Computed values

## rhombohedral AlB6N4P3 (R3m), +1.5% biaxial strain in the (0001) plane
DFT-HSE06 results
calculated smallest valence-to-conduction band gap at the same k-point: 1.938 eV
strain energy per atom: 6.703 meV per atom
average in-plane stress (σ_xx + σ_yy)/2 (tensile > 0): 7.722 GPa